DFT results

tetragonal Li4AsH [I4_1/a], -0.75% uniaxial strain along [001] by HSE06@PBE → calculated minimum direct band gap 2.061 eV
monoclinic ordered BaHg0.5Zn0.5O2 [P2] by DFT (PBE) → calculated minimum direct band gap 1.708 eV
tetragonal MgAl2S2Se2 [I4_1md], +3.6% biaxial strain in the (001) plane by DFT (PBE) → calculated minimum direct band gap 1.549 eV
hexagonal TiGeC2 [P6_3mc], -0.8% biaxial strain in the (0001) plane by PBE0 → calculated minimum direct band gap 2.905 eV
triclinic Ag3VO4 (silver orthovanadate) [P-1] by HSE06 hybrid DFT → calculated minimum direct band gap 2.461 eV
trigonal ordered GaTe0.25Se0.5S0.25 [P3m1], -3.6% biaxial strain in the (0001) plane by GW (G0W0@PBE) → calculated minimum direct band gap 1.415 eV
wurtzite cadmium sulfide by HSE06@PBE → calculated minimum direct band gap 2.136 eV [lab value: band gap = 2.53 eV (hexagonal)]
LaSc2YO6 [R32] by DFT-LDA → calculated minimum direct band gap 3.837 eV
HgZnS2 [P3m1] by HSE06@PBE → calculated minimum direct band gap 1.458 eV
tetragonal Sc2BiO4Cl [P4/mmm] by HSE06 hybrid DFT → calculated minimum direct band gap 3.650 eV
lonsdaleite (carbon) by LDA (VWN) → calculated minimum direct band gap 4.935 eV [lab value: C (diamond, Fd-3m): smallest direct gap = 7.5 eV (approximate)]
tetragonal ZnSc2SiO6 [I4/m] by HSE06+D3(BJ) → calculated minimum direct band gap 4.146 eV
monoclinic Ge2Sb2Se5 [Cm] by HSEsol → calculated minimum direct band gap 0.377 eV
cubic SrTiO3 [Pm-3m], +1% biaxial strain in the (001) plane by GW (G0W0@PBE) → calculated minimum direct band gap 3.490 eV [lab value: unstrained SrTiO3 (cubic perovskite, Pm-3m): smallest direct gap = 3.75 eV (Γ-Γ)]
TiGeO4 [Cmmm] by vdW-DF-cx → calculated minimum direct band gap 1.193 eV
CuAlTe2 (copper aluminum ditelluride), nanosheet, +1.5% uniaxial strain in its plane, at right angles to a shortest lattice vector by PW91 → calculated minimum direct band gap 0.786 eV